DFT results

## Yb3PbC (No. 221)
BEEF-vdW results
density of states within about 0.2 eV of the Fermi energy: 1.565 states/eV per atom

## SbN9 (No. 148)
DSH results
calculated energy band gap: 5.01 eV

## TiSn2S6 (No. 162)
r²SCAN+rVV10 results
atomic volume: 22.1 Å^3/atom

## CsCl-type ScAs (Pm-3m)
r²SCAN results
volumetric mass density: 5.133 g/cc
⟨d_NN⟩: 2.931 angstrom
cell parameter a: 3.385 angstrom
average distance from the As site to its 8 nearest neighbors: 2.931 angstrom

## Sr2Zn7Al (No. 115)
GGA-PBEsol results
atomic volume: 19.6 Å^3/atom

## Ti3VC3N (R3m)
HSE results
density of states within about 0.2 eV of the Fermi energy: 0.217 states/eV per atom

## KTiTe2 (R3m)
GGA-PBEsol results
compression modulus: 34 GPa

## HfO2 (No. 31), +1.12% shear strain between [100] and [010]
MVS results
calculated energy band gap: 4.57 eV
observed: unstrained HfO2 (monoclinic, P21/c): band gap 5.7 eV